At the r²SCAN level, Ta6Mo5Ni [Immm] shows a density of 13.81 g/cm³, an energy above competing phases of 36 meV/atom, a cohesive energy of 6.85 eV/atom and a states at Fermi level of 0.53 per eV per atom. According to r²SCAN+rVV10, Au2SbS2 [C2/m] has a net magnetic moment of 0.00 μB per atom. At the r²SCAN level, the (211) face of Zr3Sn2 [P4/mbm] shows a work function of 4.02 eV. According to r²SCAN, Cs4SrSn3Se9 [R3] has a density of 4.53 g/cm³, an energy above competing phases of -12 meV/atom and a cohesive energy of 3.33 eV/atom. At the r²SCAN+rVV10 level, the (331) surface of Li2PtSb [F-43m] shows a surface energy of 0.92 J/m². At the r²SCANh level, NiAu8Sc7S16 [C2/m] shows a volume of 22.2 Å³ per atom. At the r²SCAN+U level, VO [Pmmn] shows a free energy of adsorbed OH of -0.76 eV, an overpotential of oxygen evolution of 1.83 V and a free energy of the step from OH to O of 0.06 eV. At the r²SCAN level, DyMg2In3 [P4/mmm] shows a density of 6.50 g/cm³, an energy above competing phases of 103 meV/atom and a states at Fermi level of 0.43 per eV per atom. According to r²SCAN, an interstitial fluorine atom (F_i) in Co4Ni3 [P63/m] has a binding energy of one added F atom of -0.74 eV, a volume that one added F atom takes up of 16.6 Å³ and a change of the cell's net moment with one F atom added of 1.42 μB. According to r²SCAN, Li3MgMnN3 [R-3] has a formation energy of -0.64 eV per atom. At the r²SCAN+U+rVV10 level, the (201) face of NiSc4O8 [Cmmm] (no spin) (remark: perhaps lowered by a distortion) shows a surface energy of 0.87 J/m². According to r²SCAN, InGa7Sb8 [F-43m] has a formation energy of -0.23 eV per atom. According to HSE, Ag2CdSiTe4 [I-4] has a computed least direct gap of 1.47 eV and a computed band gap with spin-orbit coupling of 1.22 eV. According to HSE, CuPt-ordered InGaP2 has a computed least direct gap of 1.48 eV, a computed band gap with spin-orbit coupling of 1.45 eV, a density of 4.45 g/cm³ and an energy above competing phases of 40 meV/atom. In experiments on it, the band gap is 1.85 eV (CuPt-ordered, 298 K, ordered alloy, smallest gap observed). At the r²SCAN+rVV10 level, the (0001) surface of Ba2RhCu [P63/mmc] shows a surface energy of 0.31 J/m². According to r²SCAN, Lu3Si4 [Immm] has a density of 8.00 g/cm³, an energy above competing phases of 16 meV/atom, a cohesive energy of 5.23 eV/atom and a states at Fermi level of 0.27 per eV per atom. According to BEEF-vdW, on RPBE's structures, the (010) face of Zr2Be2Zn [Cmmm] has an adsorption energy of H by BEEF-vdW of -0.65 eV. According to r²SCAN, Ni47Ge16P [I4/mmm] has a net magnetic moment of 0.00 μB per atom. At the r²SCAN+rVV10 level, SbSiTe3 [R-3] shows a volume of 32.6 Å³ per atom. At the r²SCAN+rVV10 level, BaSe2S [P-421m] shows a volume of 27.5 Å³ per atom. At the HSE06 with spin-orbit coupling level, RbNa2Bi [Pmmn] shows an excess of the least direct gap over the band gap by HSE06 with spin-orbit coupling of 0.06 eV and a narrowing of HSE06's band gap by spin-orbit coupling of 0.25 eV. According to the study of adsorption in HSE06 (starting from r²SCAN's structures), the (110) face of NbPt2 [Immm] has an adsorption energy of H by HSE06 of -0.56 eV, an adsorption energy of CO by HSE06 of -1.528 eV and an adsorption energy of H less that of CO by HSE06 of 0.97 eV. According to RPA on RPBE's orbitals, for r²SCAN+rVV10's lowest face, HfNbC2 [R-3m] has a surface energy by the RPA of 1.97 J/m². According to the study of adsorption in HSE06 (starting from r²SCAN+rVV10's structures), the (011) face of CuAlSnS4 [Imma] has an adsorption energy of H by HSE06 of -1.35 eV. At the r²SCAN level, Ti3CO2 [Fddd] shows a shear modulus of 133 GPa and a Young's modulus of 334 GPa. At the HSEsol level, KCa7Sn4Se16 [C2/m] shows a formation energy of -1.28 eV per atom. According to r²SCAN, ThTa2O7 [C2/m] has a formation energy of -3.45 eV per atom. According to r²SCAN, against HSE06's band edges, interstitial C in Hf2ON2 [P1] has a defect's donor level, below the conduction-band bottom of 0.86 eV and a defect's deepest level, from the nearer band edge of 1.44 eV. At the r²SCAN level, Sr3LaCr2Mo2O12 [Pm] shows a net magnetic moment of 0.15 μB per atom. At the r²SCAN+rVV10 level, a neutral vacancy on the tellurium sublattice (V_Te) in Bi4Te3Se3 [R3m] shows a change of the net moment by a vacancy of 0.00 μB. According to r²SCAN, the (201) surface of LaYO2(O2) [Cm] has a surface energy of 0.91 J/m². According to r²SCAN+rVV10, La4Sn2O [I4/mmm] has a volume of 29.6 Å³ per atom.